Calculated properties

Compound; Space group; Case; Theory; Remark; Workfunction [eV]
Pt₂ZnGa₂; -; (100)-oriented slab, approximately 14 Å thick, indexed in the ordered unit cell, with Sn on the outermost Ga sites; HISS; -; 4.98
RuCuAl₃; I4mm; (110)-oriented surface, 4.4 Å thick layer; r²SCAN; -; 4.60
WSnS4; Cm; sheet, 3 layers; r²SCAN; doubtful: the result may have an error that comes from the set-up or the analysis; 6.01
RhNi5Cu6; P2/m; (001) surface, 18.4 Å film; PBEsol; -; 5.11
Au₉Sn; C2/m; (100)-oriented surface, 4.7 Å thick layer; r²SCAN; -; 5.36
ThAu2In; -; (110) film, about 12 Å thick; r²SCAN; -; 4.01
VNi₈; I4/mmm; (100)-oriented surface, 11.1 Å thick layer; PBEsol; -; 4.82
NbV₄Mn₅; P4/mmm; (101)-oriented surface, 8.5 Å thick layer; r2SCAN+rVV10; -; 4.04